* gaseous RuF(NH2), name: amidofluororuthenium: ωB97M-V without VV10//ωB97X-D3(BJ) total dipole moment 3.13 D
* [1-10] symmetric tilt grain boundary Σ17(334) of body-centred cubic Fe: r²SCAN (remark: r2SCAN probably overstates its magnetism) distance from the centre of the largest interstitial void to the nearest atomic nucleus 1.94 angstrom
* near-interface As dangling bond back-bonded to one Al, one Ga and one In in Al2O3/As-terminated In0.5Ga0.5As(001), 1.1 Å into the In0.5Ga0.5As from interface 1, the upper As-terminated (001) face of In0.5Ga0.5As against Al2O3, Fermi level at the VBM of In0.5Ga0.5As, against H2 molecules: r²SCAN (remark: one site in one model; not checked against measurements) E_f from the H-passivated site, q = +1 0.22 eV, E_f from the H-passivated site, q = 0 0.50 eV, E_f from the H-passivated site, q = -1 0.92 eV
* bare TiN(100) surface, C atom (bonded to 3 C and Ru; one of 2 alike) of intact adsorbed tricarbonyl(2,3-dimethylbutadiene)ruthenium, coverage 0.86 × 10¹⁴ cm⁻²: r2SCAN ΔSCF on r2SCAN+rVV10 geometries (remark: not checked against measurements) initial-state part of the C 1s shift (relative to C bonded to 3 C and Ru in gaseous Ru(dmbd)(CO)3, after adding the adsorbate-free surface's work function) -0.90 eV
* diamond cubic Si (Fd-3m), Ga on Si's site next to Sn on Si's site, charge 0, spin 1/2, about C3v symmetry, nucleus: Si with 4 Si at 2.35 to 2.36 Å, 5.94 Å from the atom with the most spin, mean of 3 alike: DD-PBE0 on HSE06 geometries (remark: probably depends on the cell's size) Voronoi spin population of the atom 0.011 electrons
* amorphous mixed oxide of indium, gallium and zinc in the atomic proportions 3:1:1, O atom (bonded to 2 In and 2 Zn; 3.43 Å from the defect) at an O vacancy (charge +2; the missing O was bonded to 2 In, 1 Ga and 1 Zn; nearest metals Zn at 2.1 Å, In at 2.4 Å, Ga at 2.5 Å, In at 2.7 Å and Zn at 3.3 Å): LAK on r2SCAN geometries (remark: such values missed their lab check; a learned potential made the glass; includes a lasting rearrangement of the glass) ¹⁷O NMR quadrupolar coupling parameter C_Q 2.17 MHz
* reaction Ti(Cp)* → Ti(cyclo[CCHCHCHCH])* + H* on Si/Ti-terminated C54-TiSi2(131) (axes a < b < c): RPBE//rev-vdW-DF2 forward barrier Ea,fwd, referenced to the adsorbed reactant 1.04 eV
* B1 ScS: RPBE + Boltzmann transport with electron-phonon scattering (remark: the same calculation in r2SCAN missed its lab check on Hall coefficients for a constant mean free path; the phonons aren't converged) ordinary low-field Hall coefficient RH at 295 K (negative for electrons) -1.40 ×10⁻¹⁰ m³/C, Hall mobility limited by electron-phonon scattering at T = 295 K 2.9 cm² V⁻¹ s⁻¹
* transition state of the gas-phase ligand exchange Ti(N(CH3)2)4 + SiH2Cl2 → Ti(N(CH3)2)3Cl + SiH2ClN(CH3)2, singlet-state reaction: ωB97X-D3(BJ) Ti-N distance (breaking bond) 2.19 angstrom, Mayer bond order of the breaking Ti–N bond 0.42, Si-Cl distance (breaking bond) 2.26 angstrom, Mayer bond order of the breaking Si–Cl bond 0.81, Ti-Cl distance (forming bond) 3.62 angstrom, Mayer's bond order for the nascent titanium-chlorine bond 0.10
* wurtzite Al0.75Y0.25N(0001) film sandwiched between Nb-terminated NbN(111) electrodes under short-circuit conditions, 8 cation layers, ordered alloy whose minority cations form zigzag chains, rocksalt NbN pseudomorphic to the film, single ferroelectric domain, abrupt junctions: PBEsol with a finer k-mesh on r2SCAN+rVV10 geometries (remark: the same calculation in HSE06 missed its lab check; the electrode is strained by up to 7.4%; an electrode reconstructed) electron barrier Φe at the interface with negative bound polarization charge 0.64 eV, Φn (P pointing toward the interface) 0.92 eV, hole Schottky barrier height with polarization pointing away from the interface 2.08 eV, p-type Schottky barrier with polarisation pointing towards the interface 1.80 eV
* the gas-phase ligand exchange MoH2Cp2 + AlI3 → MoHCp2I + AlHI2: ωB97M-V//ωB97X-D3(BJ) Eckart-barrier tunneling enhancement factor at the highest saddle point at 100 °C 1, Eckart-barrier tunneling enhancement factor at the highest saddle point at 200 °C 1, Eckart-barrier tunneling enhancement factor at the highest saddle point at 300 °C 1, Eckart-barrier tunneling enhancement factor at the highest saddle point at 400 °C 1
* amorphous TiO2 film surface with an areal OH density of 4.1/nm², bis(ethylcyclopentadienyl)ruthenium adsorbed on a full inhibitor layer of acetic acid (bound by AcOH + OH* → C2H3O2* + H2O; 4.1 per nm²), in-plane cell area 1.46 nm²: HSE06-D3(BJ)//r2SCAN+rVV10 (remark: not checked against measurements; one patch of a glass that a learned potential made) adsorption energy of the intact molecule, negative when bound -1.14 eV
* H2PO4⁻-mediated Si–N bond breaking in the Si(NHSiH3)2(OH)-NHSiH3 cluster model of silicon nitride in water, explicit solvation by 3 further H2O, 1 mol dm⁻³ etchant, by an associative mechanism: LC-ωPBE-D3(BJ)/SMD//B3LYP-D4 (remark: this method missed its lab check) Gibbs free energy of the reactant complex relative to the separated reactants at 25 °C 11.2 kJ mol⁻¹, Gibbs energy of activation for TS1 measured from the separated reactants (Si-O formation and H transfer, 25 °C) 50.3 kJ mol⁻¹, relative free energy ΔG of the adduct IM1 at 25 °C (separated reactants taken as zero) 31.0 kJ mol⁻¹, ΔG of the second intermediate vs. separated reactants (adduct, 25 °C) 18.0 kJ mol⁻¹, relative free energy of TS2 at 25 °C (Si-N cleavage, separated reactants taken as zero) 29.3 kJ mol⁻¹, ΔGPC relative to isolated reactants (T = 25 °C) -31.8 kJ mol⁻¹
* gas-phase reaction BiMe2(NEtMe) → BiMe2 + NEtMe: a collision-limit estimate on PBE0-D3(BJ) (remark: not checked against measurements) upper-bound log10 k(p→∞) at 200 °C, with k in s⁻¹ 1.4, upper-bound log10 k(p→∞) at 300 °C, with k in s⁻¹ 4.6, upper-bound log10 k(p→∞) at 400 °C, with k in s⁻¹ 6.8
* wurtzite polymorph of ZnO missing 2.08% of its lattice oxygen with the resulting vacancies uncompensated, Zn48O47 cell at its equilibrium lattice parameters: r²SCAN (remark: the same calculation in r2SCAN+rVV10 missed its lab check) ion-clamped dielectric constant perpendicular to c 4.38, electronic contribution-only relative permittivity ε∞,33, 3 ∥ c 4.46
* low quartz (SiO2), Cu substituting for Si, charge -2, spin 1/2, about C2 symmetry, nucleus: O with 1 Si at 1.56 Å and 1 Cu at 1.92 Å, 1.92 Å from the atom with the most spin, mean of 2 alike: PBEsol on HSE06 geometries isotropic ¹⁷O HFCC -27.2 MHz, A_dip(¹⁷O) (A∥ = A_iso + 2A_dip) -10.8 MHz, ¹⁷O CQ -3.21 MHz, Voronoi spin population of the atom 0.065 electrons